Calculations on BaSrH₂Br₄ (space group Pm) with PBEsol yield a volume of 27.2 Å3/atom.
With PBEsol, we obtain for CaTiAs₂O₈ (space group C2/m) (remark: doubtful) an average electron effective mass of 1.16 m_e.
Calculations on NaB₆C (space group Amm2) ((001)-plane biaxial strain: +2%) with HSE06 yield a maximum first-shell bond length around boron of 1.930 Å and a relative change in the (001) interplanar spacing of -0.501 %.
With PET-OMat-S (machine-learned potential), we obtain for A15 Cr₃Ru (space group Pm3̄n) an aggregate compressional wave velocity VP of 6.435 km/s, a polycrystalline shear wave velocity of 3.294 km/s and a Debye temperature from elastic constants of 475.0 K.